DFT results

amorphous In-Ga oxide (In:Ga = 2:1), O atom (bonded to 2 In and 1 Ga; 3.45 Å from the defect) at interstitial H (charge +1; as a hydroxyl; nearest metals In at 2.3 Å, Ga at 2.4 Å, Ga at 2.7 Å, In at 3.0 Å and In at 3.2 Å) / HSE06 on r2SCAN geometries (remark: such values missed their lab check; a learned potential made the glass) / quadrupole coupling C_Q of ¹⁷O 6.28 MHz
amorphous Ga-Zn oxide (Ga:Zn = 2:1), O atom (bonded to 1 Ga and 2 Zn; to 1 Ga and 3 Zn without the defect; 3.46 Å from the defect) at interstitial H (charge -1; as H on metal; nearest metals Ga at 1.5 Å, Zn at 2.2 Å, Ga at 2.7 Å, Ga at 3.2 Å and Zn at 3.7 Å) / DFT-r2SCAN (remark: such values missed their lab check; a learned potential made the glass; usually not the lowest form at this charge) / quadrupole coupling C_Q of ¹⁷O 4.28 MHz / field-gradient asymmetry η 0.32
amorphous oxide of Ga and Zn in the atomic ratio 1:2, O atom (bonded to 1 Ga and 3 Zn; 3.95 Å from the defect) at interstitial H (charge -1; as a hydroxyl; nearest metals Ga at 2.4 Å, Zn at 2.4 Å, Zn at 2.5 Å, Zn at 2.6 Å and Zn at 2.7 Å) / HSE06 on r2SCAN geometries (remark: such values missed their lab check; a learned potential made the glass; metals trap two of the electrons, and in HSE06 such forms are almost never as stable as charge +1) / quadrupole coupling C_Q of ¹⁷O 2.19 MHz
amorphous indium gallium zinc oxide with an atomic ratio of In:Ga:Zn = 1:4:1, O atom (neighbours Ga at 1.87 Å (which has 4 O), Zn at 1.93 Å (4 O), In at 2.23 Å (6 O); 1.43 Å from the defect) at an O vacancy (charge +2; the missing O was bonded to 2 Ga and 1 Zn; nearest metals Zn at 2.0 Å, Ga at 2.3 Å, Ga at 2.6 Å, In at 3.0 Å and Ga at 3.7 Å) / DFT-r2SCAN (remark: such values missed their lab check; a learned potential made the glass; includes a lasting rearrangement of the glass) / quadrupole coupling C_Q of ¹⁷O 5.43 MHz / field-gradient asymmetry η 0.75
amorphous oxide of Ga and Zn in the atomic ratio 1:1, O atom (bonded to 4 Zn at 1.91 to 2.05 Å), sample 7, generated by quenching, no defect introduced / DFT-r2SCAN (remark: such values missed their lab check; a learned potential made the glass) / quadrupole coupling C_Q of ¹⁷O 2.22 MHz / field-gradient asymmetry η 0.52
amorphous oxide of In and Ga in the atomic ratio 1:5, O atom (bonded to 3 Ga; 2.72 Å from the defect) at an O vacancy holding one H (charge +1; as H on metal; the missing O was bonded to 3 Ga; nearest metals Ga at 1.8 Å, Ga at 2.0 Å, Ga at 2.1 Å, Ga at 3.1 Å and Ga at 3.6 Å) / LAK on r2SCAN geometries (remark: such values missed their lab check; a learned potential made the glass) / quadrupole coupling C_Q of ¹⁷O 4.77 MHz
amorphous oxide of Ga and Zn in the atomic ratio 1:5, O atom (bonded to 2 Ga and 1 Zn; 2.88 Å from the defect) at an O vacancy (charge +2; the missing O was bonded to 1 Ga and 3 Zn; nearest metals Zn at 2.2 Å, Zn at 2.4 Å, Zn at 2.8 Å, Ga at 2.9 Å and Ga at 3.1 Å) / LAK on r2SCAN geometries (remark: such values missed their lab check; a learned potential made the glass; includes a lasting rearrangement of the glass) / quadrupole coupling C_Q of ¹⁷O 6.13 MHz
amorphous In-Ga-Zn oxide (In:Ga:Zn = 2:3:1), O atom (bonded to 1 In, 2 Ga and 1 Zn; 2.58 Å from the defect) at an O vacancy (charge 0; the missing O was bonded to 2 In, 1 Ga and 1 Zn; nearest metals In at 1.9 Å, Ga at 2.2 Å, Zn at 2.4 Å, In at 2.8 Å and Ga at 3.5 Å) / LAK on r2SCAN geometries (remark: such values missed their lab check; a learned potential made the glass) / quadrupole coupling C_Q of ¹⁷O -1.71 MHz
amorphous indium gallium zinc oxide with an atomic ratio of In:Ga:Zn = 1:3:6, O atom (bonded to 3 Ga; 3.90 Å from the defect) at interstitial H (charge +1; as a hydroxyl; nearest metals Zn at 2.3 Å, Zn at 2.4 Å, Zn at 2.5 Å, Ga at 2.8 Å and Zn at 2.8 Å) / DFT-r2SCAN (remark: such values missed their lab check; a learned potential made the glass) / quadrupole coupling C_Q of ¹⁷O 4.41 MHz / field-gradient asymmetry η 0.53
amorphous In-Ga-Zn oxide (In:Ga:Zn = 3:2:1), O atom (bonded to 1 In and 2 Ga; 3.01 Å from the defect) at an O vacancy (charge 0; the missing O was bonded to 1 In, 2 Ga and 1 Zn; nearest metals In at 1.6 Å, Ga at 1.6 Å, Ga at 2.7 Å, Zn at 3.1 Å and Ga at 3.2 Å) / LAK on r2SCAN geometries (remark: such values missed their lab check; a learned potential made the glass; the structure isn't a minimum in HSE06) / quadrupole coupling C_Q of ¹⁷O -3.42 MHz
amorphous oxide of In and Ga in the atomic ratio 1:2, O atom (bonded to 3 In and 1 Ga at 2.10 to 2.28 Å), sample 4, generated by quenching, no defect introduced / DFT-r2SCAN (remark: such values missed their lab check; a learned potential made the glass) / quadrupole coupling C_Q of ¹⁷O 3.65 MHz / field-gradient asymmetry η 0.61
amorphous In2O3, O atom (bonded to 4 In; 3.21 Å from the defect) at an O vacancy holding one H (charge +1; as H on metal; the missing O was bonded to 4 In; nearest metals In at 2.3 Å, In at 2.4 Å, In at 2.5 Å, In at 2.6 Å and In at 3.5 Å) / LAK on r2SCAN geometries (remark: such values missed their lab check; a learned potential made the glass) / quadrupole coupling C_Q of ¹⁷O 2.07 MHz